Calculated properties

## amorphous SiO2 with 4.1 OH per nm², band of the umbrella of CH3 bonded to C (mixed with the wag of CH2 bonded to C and N; 2 modes per cell) at the reacting site before the step O-H* + (O)2Hf(NEtMe)2* → (O)3Hf(NEtMe)* + HNEtMe (earlier: Hf(NEtMe)4 binds at O-H and loses NEtMe as HNEtMe, then the grafted group loses NEtMe as HNEtMe to another O-H), 1.5 nm² cell
r2SCAN+rVV10 results
remark: not checked against measurements; one small patch, and a learned potential made the glass
integrated IR absorption intensity per cell, polarised along the surface normal: 2.3 km/mol